Calculated properties

Q: What does PET-OMat-S (machine-learned potential) give for Sc₄Si₃ [I4̄3d]?
A: The B0 is 84 GPa.